Calculated properties

- niobium tungsten molybdenum selenide (NbWMo₂Se₈) in #187, selenium-site arsenic (As_Se) (site 4 of 4), site fraction 1/24: GFN1-xTB (tight binding) (remark: doubtful: it relaxed to a cell whose proportions differ from the given one's by over 8%) electronic density of states near the Fermi level (within about 0.4 eV) 0.498 states/eV per atom
- Ti₃Hf₂C₂N₃ in #160, hafnium-site tungsten (W_Hf) (site 1 of 2), site fraction 1/8: PBE electronic density of states near the Fermi level (within about 0.4 eV) 0.322 states/eV per atom
- Ta2PdS6 in C2/m: PBE+D3(BJ) electronic density of states near the Fermi level (within about 0.4 eV) 0.138 states/eV per atom
- niobium dioxide, neutral missing niobium atom (v_Nb) in a sheet, biaxial strain ε∥ = +1%, cell size 36 atoms: PBEsol (remark: doubtful) electronic density of states near the Fermi level (within about 0.4 eV) 0.188 states/eV per atom
- scandium tantalum gallium arsenide (Sc₂Ta₂GaAs) in #22: PBEsol electronic density of states near the Fermi level (within about 0.4 eV) 0.476 states/eV per atom
- MoVSTe₃ in #156, neutral molybdenum on the vanadium site (Mo_V), 24-atom simulation cell: PBE+D3(BJ) electronic density of states near the Fermi level (within about 0.4 eV) 0.415 states/eV per atom, spin polarization near EF -16.58 %, total spin moment per cell 1.344 Bohr magnetons, maximum atom-resolved spin moment 0.419 Bohr magnetons
- technetium in #225: AM05 electronic density of states near the Fermi level (within about 0.4 eV) 1.066 states/eV per atom, polarization-averaged intraband plasma energy 10.61 eV, orientationally averaged ρλ figure of merit 3.455 10⁻¹⁶ Ω m²
- Mn₂IrPd intermetallic in #12, neutral missing manganese atom (v_Mn), 32-atom simulation cell: PBEsol electronic density of states near the Fermi level (within about 0.4 eV) 0.955 states/eV per atom, spin polarization near EF -1.54 %, total spin moment per cell 3.438 Bohr magnetons, maximum atom-resolved spin moment 3.194 Bohr magnetons
- rock-salt scandium antimonide in #225: PBEsol electronic density of states near the Fermi level (within about 0.4 eV) 0.211 states/eV per atom
- tin germanide (SnGe₂) in #156, germanium-site boron (B_Ge) (next to 4 Ge), site fraction 1/16: PBE electronic density of states near the Fermi level (within about 0.4 eV) 0.130 states/eV per atom
- Nb4CoP in P4/mcc, neutral Nb vacancy, 24-atom cell: PBE electronic density of states near the Fermi level (within about 0.4 eV) 0.933 states/eV per atom
- ZrTi4N5 in Immm, Bi substituting for Ti (site 1 of 2), 25% Bi: LDA electronic density of states near the Fermi level (within about 0.4 eV) 0.389 states/eV per atom